Calculated properties

Formula & Space group & Theory & Largest atom-resolved magnetic moment [Bohr magnetons] & Magnetization [T] & Spin polarization ratio at the Fermi energy (absolute value) [%] & Ferromagnetic stabilization energy relative to the lowest competing magnetic order [meV per magnetic atom] \\
\hline
NaMnCdGe2 & P21/m & r2SCAN meta-GGA & 3.81 & 0.00 & 0.0 & -116 \\
cubic ThRuBi & F$\bar{4}$3m & r2SCAN meta-GGA & 0.34 & 0.11 & 49 & 11 \\
tetragonal Na$_2$Ti$_2$Sb$_2$O & I4/mmm & r2SCAN meta-GGA & 0.57 & 0.00 & 0.0 & -28 \\
orthorhombic MoAl$_3$ & Immm & r2SCAN meta-GGA & 0.52 & 0.00 & 0.0 & -14 \\